Calculated properties

According to r2SCAN+rVV10, Sc4Sb3Se in Cmmm has a calculated energy gap of 0.00 eV.
According to HSE06, Al5La3O12 garnet has a calculated energy gap of 5.24 eV.
According to HSE06, Ti2Ba3O7 in Fmm2 has a calculated energy gap of 3.87 eV.
At the HSE06 level, SnIn5Sb3Te in P1 (remark: without spin-orbit coupling) shows a calculated energy gap of 0.23 eV.
At the TASK level, SbSe2 in C2/m shows a calculated energy gap of 1.36 eV.
According to HSE06, AlZnAsSe in Cc has a calculated energy gap of 2.54 eV.
At the r2SCAN+rVV10 level, HfSc2Se4 in Cmmm shows a calculated energy gap of 0.00 eV.
At the r2SCAN+rVV10 level, CdSiAsP in I212121 shows a calculated energy gap of 1.43 eV.